Simulation summary

crystal, symmetry, case, functional, result
orthorhombic LaMgZn2, Amm2, -, WC, density of states within about 0.2 eV of the Fermi energy 0.560 states/eV per atom; average Fermi velocity 3.811 10⁵ m/s
hexagonal MgTiAu2, P63/mmc, using the MgScAu2 cell parameters, vdW-DF, density of states within about 0.2 eV of the Fermi energy 0.757 states/eV per atom
tetragonal WRuNi2, I-4m2, -, HSE06, density of states within about 0.2 eV of the Fermi energy 0.480 states/eV per atom; average Fermi velocity 4.842 10⁵ m/s
cubic AgCuSb, F-43m, -3% equibiaxial strain in (001), HSE06, density of states within about 0.2 eV of the Fermi energy 0.297 states/eV per atom; average Fermi velocity 11.06 10⁵ m/s; average in-plane stress (σxx + σyy)/2 (tensile > 0) -2.268 GPa
cubic MoSi, P213, using the VSi cell parameters, r2SCAN, density of states within about 0.2 eV of the Fermi energy 0.572 states/eV per atom
tetragonal IrPt, P4/mmm, -, r2SCAN+rVV10, density of states within about 0.2 eV of the Fermi energy 1.332 states/eV per atom; Drude plasma energy ħω_p averaged over directions 8.899 eV; basal-plane Drude plasma energy ħω_p 8.682 eV; ωp ∥ c 9.318 eV; directionally averaged resistivity–mean free path product 3.902 10⁻¹⁶ Ω m²; ab-plane ρ × λ 4.147 10⁻¹⁶ Ω m²
tetragonal BaRhSi3, I4mm, -, r2SCAN, density of states within about 0.2 eV of the Fermi energy 0.365 states/eV per atom; Drude plasma energy ħω_p averaged over directions 4.059 eV; basal-plane Drude plasma energy ħω_p 4.007 eV; ωp ∥ c 4.160 eV; directionally averaged resistivity–mean free path product 19.50 10⁻¹⁶ Ω m²; ab-plane ρ × λ 19.76 10⁻¹⁶ Ω m²
tetragonal V2Se, P4/nmm, using the Ta2Se cell parameters, rVV10, density of states within about 0.2 eV of the Fermi energy 0.974 states/eV per atom
trigonal EuLaPt2Zn2, P-3m1, -, r2SCAN, density of states within about 0.2 eV of the Fermi energy 0.736 states/eV per atom; spin polarisation near the Fermi level 22.61 %; largest single-site spin moment (m_max) 6.831 μB
trigonal In2AlNAs2, P3m1, -, HSEsol, density of states within about 0.2 eV of the Fermi energy 0.066 states/eV per atom; G_Hill 32.83 GPa; E_Hill 87.04 GPa; elastic stiffness constant C11 127.2 GPa; elastic stiffness constant C12 59.38 GPa; elastic stiffness constant C13 52.04 GPa
Ta2TiSi2C5, P3m1, -4.5% biaxial strain in the (11-20) plane, WC, density of states within about 0.2 eV of the Fermi energy 0.242 states/eV per atom
trigonal YbIn2Sb2, P-3m1, -, LDA (VWN), density of states within about 0.2 eV of the Fermi energy 0.996 states/eV per atom